First-principles data

compound, system, method, remark, result
amorphous In-Ga mixed oxide with a molar In-to-Ga ratio of 3:1, H on metal at interstitial H (charge -1), HSE06 on r²SCAN geometries, "such values missed their lab check, which had only other elements; a learned potential made the glass; some sites may ionize in a larger cell; some sites aren't minima in HSE06; some sites include a lasting rearrangement of the glass; most sites probably have a lower form", size of the quadrupole coupling C_Q of ²H (mean over 34 sites) 0.062 MHz; size of the quadrupole coupling C_Q of ²H (lowest of 34 sites) 0.023 MHz; size of the quadrupole coupling C_Q of ²H (highest of 34 sites) 0.114 MHz; scatter (1σ) of the size of the quadrupole coupling C_Q of ²H (over 34 sites) 0.019 MHz; size of the quadrupole coupling C_Q of ²H (mean over the 21 sites where it's bonded to 2 In) 0.060 MHz; size of the quadrupole coupling C_Q of ²H (mean over the 7 sites where it's bonded to 1 In and 1 Ga) 0.071 MHz
the aqueous cleavage of the Ge-Ge bond of Ge(GeH3)(OH)F-GeH3 (a cluster model of germanium) by F⁻, "3 further explicit waters, etchant at 1 mol/L, associative path", B3LYP-D4/C-PCM, this method missed its lab check; ωB97M-V's barriers for Ge and SiGe are far above those from measured etch rates, Gibbs energy rise at 25 °C (between the two points that set ωB97M-V's barrier) 150.8 kJ/mol